DFT results

[r2SCAN+rVV10 with HSE06 band edges] LaOBr/In2Se3-down heterobilayer (remark: this method failed a lab check: barrier for holes): VBO (In2Se3-down relative to LaOBr) = 2.42 eV
[a dielectric-dependent hybrid + spin-orbit coupling] BiAl0.5Lu0.5O3/K0.5Na0.5SbO3 heterojunction on a (001) K0.5Na0.5SbO3 substrate: VBO (BiAl0.5Lu0.5O3 relative to K0.5Na0.5SbO3) = 0.938 eV, calculated band gap of BiAl0.5Lu0.5O3 = 3.41 eV, calculated band gap of K0.5Na0.5SbO3 = 2.58 eV
[r2SCAN+rVV10] CrBr3(0001) [R-3]/ZnO(0001)A [P6_3mc]: work of separation = 0.414 J/m2, shortest nearest-neighbor distance across the interface = 2.92 Å, interface dipole Δ = 0.0918 eV
[r2SCAN+rVV10 with HSE06 band edges] FeP2(010) [Pnnm] with a TiGe2(111) [Fddd] overlayer (remark: this method failed a lab check: a barrier's change between two metals on one substrate): Schottky barrier Φn = 0.340 eV, Schottky barrier Φp = 1.27 eV
[r2SCAN+rVV10] Rb2S5(001) [P2_12_12_1]/BaSnO3(100) [Pm-3m]: work of separation = 0.653 J/m2, shortest nearest-neighbor distance across the interface = 2.72 Å, interface dipole Δ = -0.604 eV
[r2SCAN with HSE06 band edges] Hf3Ag gate electrode on amorphous ZrO2 (remark: a learned potential made the glass; doubtful): Schottky barrier Φp = 4.19 eV
[r2SCAN+rVV10] TaN(100) [Fm-3m]/W(100) [Pm-3n]: work of separation = 4.09 J/m2, shortest nearest-neighbor distance across the interface = 2.14 Å, ΔΦ (TaN relative to W) = -2.29 eV
[r2SCAN+rVV10 with HSE06 band edges] AlGaAs2(112) [P-4m2] [zincblende (110)] with a TiTe2(0001) [P-3m1] overlayer (remark: this method failed a lab check: a barrier's change between two metals on one substrate): Schottky barrier Φn = 1.19 eV, Schottky barrier Φp = 0.564 eV
[r2SCAN+rVV10 with HSE06 band edges] R-3m YOF(0001) on P63/mmc MoSe2(0001): VBO (YOF relative to MoSe2) = -2.16 eV, CBO (YOF relative to MoSe2) = 3.10 eV
[r2SCAN+rVV10 with HSE06 band edges] Li2Te(111) [Fm-3m] grown on TeO2(110) [P4_12_12], fit 2: VBO (Li2Te relative to TeO2) = 2.22 eV, CBO (Li2Te relative to TeO2) = 1.01 eV
[r2SCAN+rVV10] Be2C(111) [Fm-3m]/InP(111)B [F-43m]: work of separation = 0.841 J/m2, shortest nearest-neighbor distance across the interface = 1.92 Å, interface dipole Δ = -1.72 eV
[r2SCAN+rVV10] ZnSnAs2(110) [I-42d]/BaMg2Sb2(0001) [P-3m1]: work of separation = 0.731 J/m2, shortest nearest-neighbor distance across the interface = 2.54 Å, interface dipole Δ = 0.829 eV
[r2SCAN+rVV10 with HSE06 band edges] RuSi(110) [P2_13] with a Pd3Te2(010) [Cmcm] overlayer (remark: this method failed a lab check: a barrier's change between two metals on one substrate): Schottky barrier Φn = 0.436 eV, Schottky barrier Φp = 0.260 eV
[r2SCAN+rVV10 with HSE06 band edges] P-4m2 Si3Ge(112) [diamond structure (110)] on Ia-3 Y2O3(110): VBO (Si3Ge relative to Y2O3) = 3.62 eV, CBO (Si3Ge relative to Y2O3) = -1.24 eV
[r2SCAN+rVV10 with HSE06 band edges] InF3(01-12) [R-3c] grown on CuGaS2(101) [I-42d]: VBO (InF3 relative to CuGaS2) = -5.45 eV, CBO (InF3 relative to CuGaS2) = -1.19 eV
[r2SCAN+rVV10 with HSE06 band edges] Cs2ZrCl6(100) [Fm-3m] grown on ScN(100) [Fm-3m]: VBO (Cs2ZrCl6 relative to ScN) = -3.13 eV, CBO (Cs2ZrCl6 relative to ScN) = 0.872 eV